{"formula": "cubic AsIn₄Sb₃", "sg": "P-43m", "case": "neutral As-on-In antisite (AsIn), 32-atom cell, chemical potentials of the pure elements", "xc": "DFT-r2SCAN", "remark": "doubtful: it includes the strain energy of another functional's geometry", "ΔE_f [eV]": 1.62}
{"formula": "cubic yttrium boride (YB₆)", "sg": "Pm-3m", "case": "neutral C interstitial defect (Cᵢ), 28-atom host supercell, Y-rich regime", "xc": "DFT (LDA)", "remark": "doubtful: it includes the strain energy of another functional's geometry", "ΔE_f [eV]": 3.27}
{"formula": "W", "case": "neutral vacancy (VW), 32-atom cell, chemical potentials of the pure elements", "xc": "GFN1-xTB (tight binding)", "ΔE_f [eV]": 1.15, "experiment": "W (bcc, Im-3m): vacancy formation energy = 3.95 eV"}
{"formula": "hexagonal tantalum tungsten nitride (TaW₂N₃)", "sg": "P-6m2", "case": "neutral W-site vacancy (VW), 24-atom cell, chemical potentials of the pure elements", "xc": "PET-MAD-S 1.6 (machine-learned potential)", "ΔE_f [eV]": -2.54}
{"formula": "tetragonal intermetallic ScTaFeCo", "sg": "P4mm", "case": "neutral Co-on-Ta antisite (CoTa), 32-atom cell, chemical potentials of the pure elements", "xc": "SevenNet-l3i5 (machine-learned potential)", "ΔE_f [eV]": 1.18}
{"formula": "beta-Cl₄Th", "case": "neutral Th-site vacancy (VTh), 30-atom host supercell, Cl-rich regime", "xc": "DFT (LDA)", "remark": "doubtful: it includes the strain energy of another functional's geometry", "ΔE_f [eV]": 0.40}
{"formula": "HfZrTa2O8", "sg": "Pm", "case": "neutral O interstitial, 24-atom cell, from the pure elements", "xc": "DFT-PBEsol", "ΔE_f [eV]": -2.54}
{"formula": "monoclinic yttrium gallium scandium nitride (YGaSc₄N₆)", "sg": "P2/m", "case": "neutral N-site vacancy (VN) (site 2 of 4), 24-atom cell, chemical potentials of the pure elements", "xc": "DFT-PBE", "ΔE_f [eV]": 3.65}